Calculated properties

SrTiO$_{3}$ in non-crystalline form, reaction Ti-O + H2 → Ti-H + H-O of one molecule with one Ti-O bond, for cleavage of one typical 1.74 Å bond between the Ti under attack (bound to 5 O) and the departing O (bound to 1 Ti and 3 Sr, at 111°, 127° and 142° to that bond) by PBE0-D3(BJ) on r2SCAN+rVV10 geometries (remark: not checked against measurements; a learned potential made the glass; other bonds change too; the search is unsure in glasses with a metal) => pre-reaction complex (PRC) formation energy from the free gas molecule and the empty glass host 0.46 eV